compound	symmetry	experimental value	method	result
hexagonal RbZr4O2N3	P6_3/mmc, hexagonal	-	r²SCAN	crystallographic density D_x 6.56 g/cm3; energy above the convex hull of competing phases 77 meV/atom; E_coh 6.57 eV per atom; DOS at E_F 0.25 per eV per atom
cubic RhBe intermetallic	Pm-3m, cubic	density = 9.036 g/cm³ (X-ray density)	r²SCAN	crystallographic density D_x 8.80 g/cm3; E_coh 5.25 eV per atom; DOS at E_F 0.615 per eV per atom